Calculated properties

film of hexagonal BeO(10-10) on rhombohedral RbHoS2(0001), fit 2 by r2SCAN+rVV10 => interfacial work of separation 0.188 J/m2, shortest film–substrate distance 3.10 Å, interface dipole 0.299 eV
tetragonal SrWO4(001) with a cubic NaCl(100) overlayer by r2SCAN+rVV10 with HSE06 band edges => band offset VBM(NaCl) − VBM(SrWO4) 0.236 eV, band offset CBM(NaCl) − CBM(SrWO4) 0.972 eV
film of rhombohedral LaCuO3(11-20) on cubic Yb(110), fit 2 by r2SCAN+rVV10 => interfacial work of separation 5.03 J/m2, shortest film–substrate distance 2.09 Å
BiOI monolayer/Rh(111) interface by r2SCAN+rVV10 => unrelaxed W_sep 0.833 J/m2, monolayer–substrate separation 2.53 Å, work function Φ of the contact 5.22 eV, vacuum level change (sheet-covered minus bare surface) -0.808 eV
Fm-3m Al(100) on P-3m1 CaI2(0001), fit 2 by r2SCAN+rVV10 (remark: this method failed a lab check: work of separation) => interfacial work of separation 0.204 J/m2
In0.5625Ga0.4375As0.625P0.375/In0.5625Al0.1875Ga0.25As on InP(001) by HSE06 + spin-orbit coupling => band offset CBM(In0.5625Al0.1875Ga0.25As) − CBM(In0.5625Ga0.4375As0.625P0.375) -0.00481 eV, band offset VBM(In0.5625Ga0.4375As0.625P0.375) − VBM(In0.5625Al0.1875Ga0.25As) -0.0124 eV, calculated energy gap of In0.5625Ga0.4375As0.625P0.375 0.899 eV, calculated energy gap of In0.5625Al0.1875Ga0.25As 0.882 eV
tetragonal IrNb2Ru2 (space group P4/m) by r2SCAN => mean atomic volume 15 Å³/atom
film of orthorhombic MoO3(100) on trigonal MgCl2(0001) by r2SCAN+rVV10 => interfacial work of separation 0.142 J/m2, shortest film–substrate distance 3.13 Å, interface dipole -0.0652 eV
film of cubic Ir(100) on L12 VIr3(100), fit 3 by r2SCAN+rVV10 => interfacial work of separation 8.17 J/m2, shortest film–substrate distance 2.65 Å, work function of Ir minus that of VIr3 0.445 eV
P63/mmc MoSe2(0001) on I41/a BaWO4(101), fit 2 by r2SCAN+rVV10 with HSE06 band edges => band offset VBM(MoSe2) − VBM(BaWO4) 1.53 eV, band offset CBM(MoSe2) − CBM(BaWO4) -3.28 eV
film of pyrochlore Ca2Nb2O7(110) on cubic PbSe(110) by r2SCAN+rVV10 => interfacial work of separation 0.416 J/m2, shortest film–substrate distance 2.52 Å
monoclinic MgWO4(010) with a monoclinic ZnWO4(010) overlayer by r2SCAN+rVV10 with HSE06 band edges => band offset VBM(ZnWO4) − VBM(MgWO4) 0.0487 eV, band offset CBM(ZnWO4) − CBM(MgWO4) -0.417 eV
film of cubic FeCo(110) on perovskite LaLuO3(100) by r2SCAN+rVV10 (remark: this method failed a lab check: work of separation) => interfacial work of separation 1.67 J/m2
TaC(001)–Cr(110) interface by r2SCAN+rVV10 => interfacial work of separation 3.16 J/m2, interfacial work of adhesion (bounded above by 2γ of the metal) 3.16 J/m2, contact angle 89.5 degrees, equilibrium interfacial distance d0 1.76 Å
BL NiTe2 by r2SCAN+rVV10 => normal stiffness 94.1 GPa/nm, shear stiffness 12.7 GPa/nm, interlayer distance between facing atomic planes 2.77 Å
film of hexagonal Ti(0001) on cubic C(110), fit 2 by r2SCAN+rVV10 (remark: this method failed a lab check: work of separation) => interfacial work of separation 6.47 J/m2